the aqueous oxidation of the Si-H bond of Si(SiH3)(OH)2-H (a cluster model of silicon) by peracetic acid, 3 further explicit waters, etchant at 1 mol/L, an alternative to the lowest path found, one-step oxidation by ωB97M-V/C-PCM//B3LYP-D4 (remark: this method missed its lab check; probably too high, as this functional overestimates saddles with a long O-O bond) -> largest free energy barrier at 25 °C measured from the reactants or any preceding minimum 125.3 kJ mol⁻¹
α-quartz SiO2, (P_Si + Mg_Si) complex, charge -1, C1 symmetry, local vibrational mode: the highest of 2, mainly a stretch of O-P by DFT (r2SCAN) (remark: may lie within the host's longitudinal optical band) -> squared amplitude of the normalised mass-weighted eigenvector on one O atom at a distance of 1.47 Å from the defect P 0.53, mode kinetic energy fraction on the defect P 0.36, tilt of the defect P atom's oscillation direction away from the c-axis 71 degrees
amorphous In-Ga oxide (In:Ga = 1:2), 12 O atoms (those within 4 Å of the defect) at an O vacancy (charge +2; the missing O was bonded to 2 In and 2 Ga; nearest metals In at 2.1 Å, Ga at 2.4 Å, Ga at 2.5 Å, In at 2.5 Å and Ga at 3.6 Å) by DFT (r2SCAN) (remark: not checked against measurements; a learned potential made the glass; without the cell's charged background, about 0.2 eV higher per unit of positive charge) -> average O 1s XPS binding-energy shift (initial-state approximation, referenced to the same atoms without the defect) 0.30 eV
H12Si108 model of a-Si:H with 10% H, one NH3 molecule, bottleneck of one simulation box, all-Si ring of size 17, nearest atom of the unperturbed glass 0.81 Å from the center, minimum guest–host separation r(H···H) = 1.64 Å by r2SCAN on r2SCAN+rVV10 geometries (remark: not checked against measurements; a learned potential made the glass; for the intact gas, which may also react with the glass) -> Ea for permeation (highest transition state on the easiest route through the glass vs. the free gas) 1.30 eV, diffusion barrier (highest point on the lowest-barrier path through the glass, relative to the lowest-energy site) 2.27 eV
Ca-site vacancy at the Ca/Si-terminated surface of the CrB-type CaSi(001) slab, bulk-truncated surface by DFT (r2SCAN) (remark: not checked against measurements; its lowest form is Si vacancy plus Si on Ca's site; this ideal face wouldn't be stable in equilibrium; uses lower magnetic states in which it wasn't relaxed) -> Vineyard prefactor for hopping along [100] 0.90 THz, absolute value of the imaginary vibrational frequency at the transition state, along [100] 1.5 THz
bare ruthenium(0001), reaction Ru(tmm)(CO)3 → C7H5O3Ru* + H* (by C-H scission; Ru(tmm)(CO)3 = tricarbonyl(trimethylenemethane)ruthenium) at a full inhibitor layer of (dimethylamino)trimethylsilane (bound by SiMe3(NMe2) → SiC5H14N* + ½ H2; 1.9 per nm²), surface cell area 1.57 nm², p = 10 Pa by transition-state theory on optB88-vdW//r2SCAN+rVV10 (remark: not checked against measurements; from a constrained structure, not a true saddle; the inhibitors move aside, over an unknown barrier; the rate leaves out the wait in a deeper state, so may be far too fast; the top may be a constrained point on the way into the layer; with estimated vibrations) -> log10 of the rate constant from the adsorbed state in s⁻¹ at 250 °C 1.0
clean Si(111)-2×2 with adatoms, band of the Si-Cl stretch of Cl bonded to Si (2 modes per cell) at the reacting site after the step SiH2Cl2(g) → SiH2Cl* + Cl* (at an adatom and the nearest rest atom (bare Si and bare Si)), in-plane cell area of 1.5 nm² by r2SCAN+rVV10 (remark: the product may have lower forms) -> harmonic wavenumber of the lowest mode in the band 530 cm-1, highest harmonic frequency in the band 540 cm-1, harmonic wavenumber for polarization perpendicular to the surface 539 cm-1, harmonic vibrational wavenumber for polarisation in the surface plane 530 cm-1
perovskite SrTiO3 with 1 Hf for Ti in 8 formula units, stress-free, space group R3 by DD-PBE0 on r2SCAN+rVV10 geometries (remark: not checked against measurements) -> computed band gap 3.8 eV
polar Pca2₁ Hf0.5Zr0.5O2 containing Sr on 3.12% of cation sites together with compensating O-site vacancies on 1.56% of O sites, (001) epitaxial film, +2% biaxial strain, alloy modeled by one Zr16Hf15SrO63 SQS by DFT (PBEsol) (remark: not checked against measurements) -> tr(ε^S)/3 (static, relative) 27.2, clamped out-of-plane dielectric constant of the film (static) 27.9, mean electronic dielectric constant 5.26, static dielectric constant along the long a axis at fixed strain 23.1, static dielectric constant along b at fixed strain 30.7, static dielectric constant along the polar c axis at fixed strain 27.9
MoCl5 adsorption complex on fully NH-terminated TiN(111), the NH sitting in the following N layer positions, associative (non-dissociative) adsorption at 1.08 nm⁻² by r2SCAN+rVV10 (remark: an idealized termination) -> net Bader charge of the adsorbate -0.87 e, adsorbate-induced work function change 3.03 eV, modulus of the adsorbate's Hirshfeld-projected spin magnetic moment 2.01 μB
Me-amd adsorbed on Al/Co-terminated CoAl(110), Me-amd: N,N'-dimethylacetamidinate by rev-vdW-DF2 -> shortest N–Co bond length between adsorbate and surface 1.93 Å, maximum C-N bond length within the adsorbate 1.47 Å, d_C–C of the adsorbed species 1.51 Å
amorphous InGaZnO4 of low density (5.24 g/cm³), O atom (bonded to 3 In and 1 Ga; 2.62 Å from the defect) at an O vacancy holding one H (charge +1; as H on metal; the missing O was bonded to 2 In and 1 Ga; nearest metals Ga at 1.8 Å, In at 2.3 Å, In at 2.4 Å, Ga at 3.3 Å and In at 3.4 Å) by LAK on r2SCAN geometries (remark: such values missed their lab check; a learned potential made the glass) -> C_Q(¹⁷O) -1.77 MHz
reaction SiCl2I(a) → SiCl2(a) + I(a) on δ-Ni2Si(100), Ni termination, b < a < c axis convention by harmonic transition-state theory on rev-vdW-DF2 (remark: this method missed its lab check on barriers) -> log10(k_rev/s⁻¹) at 300 °C, per site at unit coverages 7.1
CO2/Ni(111), clean surface, associative (non-dissociative) adsorption at 1.20 nm⁻² by vdW-DF2 (remark: the same calculation in r2SCAN+rVV10 missed its lab check) -> adsorbate binding energy Eb (more negative = stronger binding) 0.51 eV
separation of gas-phase Si(NH2) into neutral Si and NH2 fragments by PBE0-D3(BJ)//ωB97X-D3(BJ) (remark: not checked against measurements) -> bond cleavage energy at 0 K 4.34 eV
amorphous HfO2 film surface with an areal OH density of 6.7/nm², methoxo(methyl)bis(methylcyclopentadienyl)hafnium adsorbed on a full inhibitor layer of acetic acid (bound by AcOH + OH* → C2H3O2* + H2O; 6.7 per nm²), less one molecule per cell,, A = 1.19 nm² per cell by rev-vdW-DF2//r2SCAN+rVV10 (remark: not checked against measurements; one patch of a glass that a learned potential made) -> molecular E_ads, negative for exothermic adsorption -0.69 eV